LiTiO(PO4) [Pna21] / r2SCAN / net magnetic moment μ: 0.00 Bohr magnetons per atom
vanadium diantimonide (VSb2) [I4/mcm, no. 140] / PBE / net magnetic moment μ: 0.00 Bohr magnetons per atom
Rb2TiCl4F2 [C2/m, no. 12] / r2SCAN+rVV10 / net magnetic moment μ: 0.00 Bohr magnetons per atom
YAl3C3 [P-31m] / r2SCAN / net magnetic moment μ: 0.00 Bohr magnetons per atom
Tm3Cu3In3N [P-6] / r2SCAN (remark: 4f moments left out) / net magnetic moment μ: 0.00 Bohr magnetons per atom
tricalcium diantimonide (Ca3Sb2) [Pnma, no. 62] / r2SCAN+rVV10 / net magnetic moment μ: 0.00 Bohr magnetons per atom
NaBaP [P-62m, no. 189] / r2SCAN+rVV10 / net magnetic moment μ: 0.00 Bohr magnetons per atom
palladium(IV) oxide (PdO2) [Pnnm, no. 58] / r2SCAN / net magnetic moment μ: 0.00 Bohr magnetons per atom
RaAgAs [P4/nmm] / r2SCAN+rVV10 / net magnetic moment μ: 0.00 Bohr magnetons per atom
MgRhZn2 [I4/mmm, no. 139] / r2SCAN / net magnetic moment μ: 0.00 Bohr magnetons per atom
Li2SrO2 [Pnma] / r2SCAN / net magnetic moment μ: 0.00 Bohr magnetons per atom
Ni4ZnB4 [Pmmn, no. 59] / r2SCAN / net magnetic moment μ: 0.00 Bohr magnetons per atom
ErBe2Si2 [I4/mmm] / r2SCAN (remark: 4f moments left out) / net magnetic moment μ: 0.00 Bohr magnetons per atom
Li3Sc(BO3)2 [P21/c, no. 14] / r2SCAN / net magnetic moment μ: 0.00 Bohr magnetons per atom
hexagonal Pd2Ge [P-62m, no. 189] / r2SCAN / net magnetic moment μ: 0.00 Bohr magnetons per atom
Tl2Hg3Cl12 [P2/m, no. 10] / HSE06+D3 / net magnetic moment μ: 0.00 Bohr magnetons per atom
Cs2PbB6O12 [P-3, no. 147] / r2SCAN+rVV10 / net magnetic moment μ: 0.00 Bohr magnetons per atom
Ca2BiBr [R-3m, no. 166] / r2SCAN+rVV10 / net magnetic moment μ: 0.00 Bohr magnetons per atom
CaGaSiH [P3m1, no. 156] / r2SCAN+rVV10 / net magnetic moment μ: 0.00 Bohr magnetons per atom
BaSbO2Cl [Cmcm, no. 63] / r2SCAN+rVV10 / net magnetic moment μ: 0.00 Bohr magnetons per atom
SrYNi4 [F-43m, no. 216] / r2SCAN / net magnetic moment μ: 0.03 Bohr magnetons per atom
Zn2ScO2N [P-3m1, no. 164] / HSE06+D3 / net magnetic moment μ: 0.00 Bohr magnetons per atom
Ni3Sb [Pmmn, no. 59] / r2SCAN / net magnetic moment μ: 0.00 Bohr magnetons per atom
Au2MnAl [Fm-3m, no. 225] / r2SCAN / net magnetic moment μ: 1.03 Bohr magnetons per atom; vs observed: saturation moment per atom = 1.05 μB (L2_1)
ThTaN3 [Pm-3m, no. 221] / r2SCAN / net magnetic moment μ: 0.00 Bohr magnetons per atom
fluorite-type scandium(II) hydride [Fm-3m, no. 225] / r2SCAN / net magnetic moment μ: 0.00 Bohr magnetons per atom
La2Ac [P6/mmm, no. 191] / PBE / net magnetic moment μ: 0.00 Bohr magnetons per atom
Sr3O(OH)4 [R-3m, no. 166] / vdW-DF-cx / net magnetic moment μ: 0.00 Bohr magnetons per atom
YScGaBr [P3m1, no. 156] / r2SCAN / net magnetic moment μ: 0.00 Bohr magnetons per atom
Hg3Te2 [P-3m1, no. 164] / r2SCAN / net magnetic moment μ: 0.00 Bohr magnetons per atom
Ti4GeN3 [P63/mmc, no. 194] / r2SCAN / net magnetic moment μ: 0.00 Bohr magnetons per atom
Ba2SbH [P4/nmm, no. 129] / r2SCAN+rVV10 / net magnetic moment μ: 0.00 Bohr magnetons per atom